the coincidence interface of Si-terminated CoSi2(111) with two sheets of graphene, matched at 3:7 surface cells, rotated by 10.9°, graphene strained by 0.1% and 0.1% / RPBE+D4 (remark: the same calculation in r2SCAN missed its lab check; an idealized interface) / Wad: 0.39 J m-2
the hcp Re(0001) / bcc Mo(110) junction, listed from the bottom up, matched at 15:14 surface cells, strained by up to 0.7%, each crystal's close-packed rows turned from the last one's by 11° / PBEsol (remark: the same calculation in r2SCAN missed its lab check; an idealized interface) / Wad (Mo on Re): 5.13 J m-2
coincidence interface of Al3Sc(111) with N-terminated TiN(111), near-coincidence 1:4 cell, rotated through 0°, TiN layer under -3.4% and -3.4% in-plane strain / RPBE (remark: the same calculation in r2SCAN missed its lab check; an idealized interface; the partner is strained, as a thick film wouldn't be; the parted face is only metastable) / Wad: 3.75 J m-2
Ir2Si-terminated MnP-type IrSi(101) / 4 atomic planes of hcp Ru(0001) / Ir2Si-terminated MnP-type IrSi(101) junction, bottom → top, 3:12:3 in-plane cells, strain ε_max = 2.8%, 0° between close-packed rows, aligned leads / PBEsol (remark: the same calculation in r2SCAN missed its lab check; an idealized interface; a lower structure may exist) / adhesion work at the Ru/top IrSi interface: 4.14 J m-2
Si-terminated fluorite NiSi2(111) / 7 atomic planes of Ta-terminated rock-salt TaN(111) / Si-terminated fluorite NiSi2(111) junction, stack listed bottom to top, 3:4:3 surface unit cells, maximum strain 3%, twist between close-packed rows of successive crystals 30° then 30°, leads aligned / RPBE (remark: the same calculation in r2SCAN missed its lab check; an idealized interface) / adhesion work between TaN and the top NiSi2: 2.88 J m-2
interface formed by the (0001) surface of hcp ruthenium and the (111) surface of fcc iridium, the lowest in energy of 3 small samples, listed from the bottom up, strained by up to 0.3%, close-packed rows parallel, with about 25% of the atoms exchanged at random between the two interfacial planes / PBEsol (remark: the same calculation in r2SCAN missed its lab check; the mixing is imposed, and needn't be stable) / work of adhesion Wad of the Ru (lower)/Ir (upper) interface, including the energy of unmixing: 5.98 J m-2
Ti-terminated rock-salt TiN(111)/fcc Rh(111) interface, stacking from bottom to top, 7:9 coincidence cell, strain ≤ 0.9%, close-packed rows rotated by 19° from one crystal to the next / PBEsol (remark: the same calculation in r2SCAN missed its lab check; an idealized interface) / work of adhesion of Rh on TiN: 5.68 J m-2
the L10 TiAl(101) / 4 atomic planes of hcp Ru(0001) / L10 TiAl(101) junction, listed from the bottom up, matched at 2:4:2 surface cells, strained by up to 2.7%, close-packed rows parallel, the two leads aligned / PBEsol (remark: the same calculation in r2SCAN missed its lab check; an idealized interface) / adhesion work at the Ru/top TiAl interface: 5.30 J m-2